First-principles data

Rb2ZnSiTe4 [I-42m] | PET-OMAD-S (machine-learned potential) | compression modulus 19 GPa
TaNi3 intermetallic [Fmmm] | DFT (PBEsol) | compression modulus 245 GPa
YAuInGa4 intermetallic [P4/mmm] | SevenNet-0 (machine-learned potential) | compression modulus 64 GPa
MnAu5 intermetallic [Cmmm] | DFT (PBEsol) | compression modulus 163 GPa